Computed values

unsupported 8-cation-layer (011) slab cleaved from ferroelectric o-ZrO₂ (Pca21), c is the polar axis, positive surface N-doped and negative surface F-doped, each on 1 of its O sites per 38 Å² cell | one-shot HSE06 on r2SCAN+rVV10 orbitals and geometries (remark: not checked against measurements) | E_surf (mean of both faces, relative to the crystal and free HF and NH3 and H2O at 0 K): 1.6 J m⁻² | energy relative to the bulk monoclinic (P21/c) phase and free HF and NH3 and H2O at 0 K: 530.8 meV per cation | total energy of the corresponding bulk phase relative to the bulk m-phase (P21/c): 62.4 meV per cation